r2SCAN predicts that Ba5Mg4Ga4 (space group I4/m) has an orbital-resolved DOS at EF for Ba 5d (eV⁻¹ per Ba atom) of 0.76, an orbital-resolved DOS at EF for Ga 4s (eV⁻¹ per Ga atom) of 0.020 and an orbital-resolved DOS at EF for Ga 4p (eV⁻¹ per Ga atom) of 1.14.
r2SCAN gives Mn3Pd4Pt (space group Cmmm) a Js of 0.40 T and a spin polarization at EF of 0.0 %.